Computed values

Within r²SCAN, KCo2As2 [I4/mmm] is found to have an incompressibility of 54 GPa.
Mg3PtIn intermetallic [Pmmn] was studied in r²SCAN, where its incompressibility equals 66 GPa.